When K5Ni2F12 (R-3m) is calculated with r2SCAN+U, the density is 3.01 g/cm^3, the E_hull (compound itself excluded from the hull) is 27 meV per atom and the N(EF) is 0.41 per eV per atom.
When Na3W4O13 (I4/mmm) is calculated with r2SCAN+U, the density is 6.94 g/cm^3, the E_hull (compound itself excluded from the hull) is 41 meV per atom and the N(EF) is 0.06 per eV per atom.
When Pt2CuZn (P4/mmm) is calculated with r2SCAN, the density is 15.61 g/cm^3, the cohesive energy of the solid is 4.60 eV per atom and the N(EF) is 0.35 per eV per atom.
When Cs2Li2SnSe4 (Ibam) is calculated with PBE, the density is 4.14 g/cm^3 and the cohesive energy of the solid is 3.10 eV per atom.